A (110) thin film of Mg1 Te1 (around 12 Å in thickness) was studied in PW91, where its ionization energy equals 4.8 eV. A (110)-oriented surface of zinc-blende TaC (6.7 Å thick film) was studied in GGA-PBEsol, where its ionization energy equals 4.2 eV. Within PW91+SOC, a (110)-oriented surface of zinc-blende Si0.5Ge0.5 (hydrogen-terminated film, 9.8 Å thick) is found to have an ionization energy of 4.5 eV. A (11-20)-oriented surface of ordered Mg0.2Cd0.4Zn0.4Te (R3m, rhombohedral) (6.7 Å thick film) was studied in r²SCAN, where its ionization energy equals 5.6 eV.